gamma-magnesium orthogermanate, uniaxial ε_[001] = +3.6%, ε⊥ = 0 by PET-OMAD-S (machine-learned potential) → energy relative to the unstrained structure 10.55 meV per atom, tension-positive uniaxial stress 8.785 GPa
GeMg4Se5 (space group I4/m, No. 87), (001) in-plane biaxial strain of +1% by TPSS → energy relative to the unstrained structure 1.180 meV per atom, average in-plane stress (tensile positive) 1.401 GPa